Calculated properties

compound; space group; system; method; remark; E_form [eV]
Mo4S5Se3; P3m1; neutral Se vacancy (site 3 of 3), 36-atom cell, from the pure elements; r2SCAN meta-GGA; doubtful: it includes the strain energy of another functional's geometry; 2.41
trigonal Te; P3121; neutral F interstitial defect, 27-site supercell, all Δμ = 0 relative to the elemental phases; SevenNet-l3i5 (machine-learned potential); -; -1.80
In2SeS; -; neutral In vacancy (next to 1 In and 3 S) in a sheet, 36-site supercell, all Δμ = 0 relative to the elemental phases; MACE-MPA-0 (machine-learned potential); -; 2.77
YAl3O6; R3; neutral Y vacancy, 40-site supercell, all Δμ = 0 relative to the elemental phases; optB86b-vdW; doubtful: it includes the strain energy of another functional's geometry; 12.64
CdZnSiO4; I212121; neutral Si antisite on the Cd site, 28-site supercell, all Δμ = 0 relative to the elemental phases; PET-OMat-S (machine-learned potential); -; 1.03
InGa3Te2Se2; P3m1; neutral Ga interstitial, 32-site supercell, all Δμ = 0 relative to the elemental phases; PBE+D3(BJ); -; 1.22
Mg2GeHfO6; R3; neutral Mg vacancy (site 2 of 2), 40-atom cell, from the pure elements; PET-OMat-S+D3(BJ) (machine-learned potential); -; 8.71
LaIr3; C2/m; neutral C interstitial defect, Ir-rich case, periodic cell with 36 atoms; DFT (PBE); doubtful: it includes the strain energy of another functional's geometry; 2.35
HfNBr; Pmmn; neutral Hf vacancy, 24-site supercell, all Δμ = 0 relative to the elemental phases; TPSS; doubtful: it includes the strain energy of another functional's geometry; 12.21
baddeleyite-type HfO2; -; neutral O interstitial, O-rich case, periodic cell with 24 atoms; DFT (PBEsol); -; 1.50
3C-SiC; -; neutral C antisite on the Si site, C-rich case, periodic cell with 54 atoms; DFT (PBE); -; 3.11
Pt3S2Se4; C2/m; neutral Se vacancy (site 1 of 2), 27-site supercell, all Δμ = 0 relative to the elemental phases; PBE+D3(BJ); -; 2.10